{"formula": "orthorhombic CrTiHfN3", "sg": "#44", "case": "neutral V_Hf, 30-site supercell", "xc": "PBE", "mean outward displacement of first-shell atoms from the defect site [angstrom]": 0.062, "maximum change in position of a host atom [angstrom]": 0.244}
{"formula": "moissanite-6H (silicon carbide)", "case": "neutral V_C (site 2 of 3), 48-site supercell", "xc": "PBEsol", "mean outward displacement of first-shell atoms from the defect site [angstrom]": 0.006, "maximum change in position of a host atom [angstrom]": 0.096}
{"formula": "rhombohedral ordered In1.5Ga0.5O3", "sg": "#146", "case": "neutral In_Ga, 40-site supercell", "xc": "PBEsol", "mean outward displacement of first-shell atoms from the defect site [angstrom]": 0.120, "maximum change in position of a host atom [angstrom]": 0.153}
{"formula": "marcasite-type ruthenium diantimonide", "case": "neutral Sb_Ru, +0.8% biaxial strain in the (001) plane, 24-atom supercell", "xc": "PBE", "mean outward displacement of first-shell atoms from the defect site [angstrom]": 0.266, "maximum change in position of a host atom [angstrom]": 0.367}
{"formula": "ThMn12-type Be12Ti", "case": "neutral V_Be (14-fold site), 52-site supercell", "xc": "r²SCAN", "mean outward displacement of first-shell atoms from the defect site [angstrom]": 0.019, "maximum change in position of a host atom [angstrom]": 0.095}
{"formula": "Zr8C3N5", "sg": "P1", "case": "neutral N vacancy (site 5 of 5), 32-atom cell", "xc": "PBEsol", "mean outward displacement of first-shell atoms from the defect site [angstrom]": 0.073, "maximum change in position of a host atom [angstrom]": 0.105}
{"formula": "trigonal Al3As2Sb", "sg": "#156", "case": "neutral As_Sb (site 2 of 2), 36-site supercell", "xc": "PBE", "mean outward displacement of first-shell atoms from the defect site [angstrom]": -0.148, "maximum change in position of a host atom [angstrom]": 0.149}
{"formula": "cubic V4C3N", "sg": "#221", "case": "neutral Vac_C, 32-site supercell", "xc": "PBEsol", "mean outward displacement of first-shell atoms from the defect site [angstrom]": 0.122, "maximum change in position of a host atom [angstrom]": 0.123}
{"formula": "trigonal In3GaSe3S", "sg": "#156", "case": "neutral V_Ga, 32-site supercell", "xc": "PBE+D3(BJ)", "mean outward displacement of first-shell atoms from the defect site [angstrom]": -0.528, "maximum change in position of a host atom [angstrom]": 1.072}
{"formula": "HfSn2S5Se", "sg": "P3m1", "case": "neutral Hf-on-Sn antisite (next to 6 S), 36-atom cell", "xc": "r²SCAN+D3(BJ)", "mean outward displacement of first-shell atoms from the defect site [angstrom]": -0.007, "maximum change in position of a host atom [angstrom]": 0.013}
{"formula": "orthorhombic TiTaAl4", "sg": "#38", "case": "neutral V_Al (site 2 of 4), 36-site supercell", "xc": "PBE", "mean outward displacement of first-shell atoms from the defect site [angstrom]": -0.036, "maximum change in position of a host atom [angstrom]": 0.109}
{"formula": "rhombohedral Li2MnV3O8", "sg": "#146", "case": "neutral Vac_Li (6-fold site), 28-site supercell", "xc": "PBE", "mean outward displacement of first-shell atoms from the defect site [angstrom]": 0.071, "maximum change in position of a host atom [angstrom]": 0.186}
{"formula": "orthorhombic ordered W0.5Mo0.5Si2", "sg": "#65", "case": "neutral V_Si (next to 3 Mo, 5 Si and 2 W), 36-site supercell", "xc": "PBEsol", "mean outward displacement of first-shell atoms from the defect site [angstrom]": -0.027, "maximum change in position of a host atom [angstrom]": 0.156}
{"formula": "monoclinic ordered Pt2Ge0.25Si0.75", "sg": "#10", "case": "neutral V_Pt (next to 1 Ge, 6 Pt and 3 Si), 24-site supercell", "xc": "PBEsol", "mean outward displacement of first-shell atoms from the defect site [angstrom]": -0.052, "maximum change in position of a host atom [angstrom]": 0.240}
{"formula": "trigonal ordered AlSe0.625S0.375", "sg": "#156", "case": "neutral V_Se (site 5 of 5), 48-site supercell", "xc": "PBE+D3(BJ)", "mean outward displacement of first-shell atoms from the defect site [angstrom]": -0.376, "maximum change in position of a host atom [angstrom]": 0.382}
{"formula": "monoclinic InSb3Te6", "sg": "#8", "case": "neutral V_Sb (site 3 of 3), 30-site supercell", "xc": "r²SCAN+D3(BJ)", "mean outward displacement of first-shell atoms from the defect site [angstrom]": -0.010, "maximum change in position of a host atom [angstrom]": 0.207}
{"formula": "orthorhombic AgAuO", "sg": "#67", "case": "neutral Au_Ag, 24-site supercell", "xc": "PBEsol", "mean outward displacement of first-shell atoms from the defect site [angstrom]": -0.089, "maximum change in position of a host atom [angstrom]": 0.166}
{"formula": "orthorhombic In3Ga3PAs5", "sg": "#25", "case": "neutral V_As (site 1 of 3), 24-site supercell", "xc": "r²SCAN", "mean outward displacement of first-shell atoms from the defect site [angstrom]": -0.207, "maximum change in position of a host atom [angstrom]": 0.631}
{"formula": "beta-lithium aluminum hydride", "case": "neutral V_Li, 60-site supercell", "xc": "PBEsol", "mean outward displacement of first-shell atoms from the defect site [angstrom]": 0.029, "maximum change in position of a host atom [angstrom]": 0.179}
{"formula": "GaAl2P2As", "sg": "P3m1", "case": "neutral Ga-on-As antisite, 24-atom cell", "xc": "PBEsol", "mean outward displacement of first-shell atoms from the defect site [angstrom]": 0.029, "maximum change in position of a host atom [angstrom]": 0.122}
{"formula": "rhombohedral ZnTlGaO4", "sg": "#160", "case": "neutral Ga_Tl, 28-site supercell", "xc": "PBE", "mean outward displacement of first-shell atoms from the defect site [angstrom]": -0.202, "maximum change in position of a host atom [angstrom]": 0.213}
{"formula": "tetragonal Ba2ZrSnO6", "sg": "#123", "case": "neutral V_O (next to 2 Sn), 30-site supercell", "xc": "PBEsol", "mean outward displacement of first-shell atoms from the defect site [angstrom]": -0.091, "maximum change in position of a host atom [angstrom]": 0.205}
{"formula": "trigonal TiPtSe4", "sg": "#164", "case": "neutral V_Se (site 1 of 4), 36-site supercell", "xc": "PBE+D3(BJ)", "mean outward displacement of first-shell atoms from the defect site [angstrom]": 0.329, "maximum change in position of a host atom [angstrom]": 0.369}
{"formula": "cubic Fe5ZnO8", "sg": "#216", "case": "neutral Zn_Fe (4-fold site), 28-site supercell", "xc": "PBEsol", "mean outward displacement of first-shell atoms from the defect site [angstrom]": 0.100, "maximum change in position of a host atom [angstrom]": 0.102}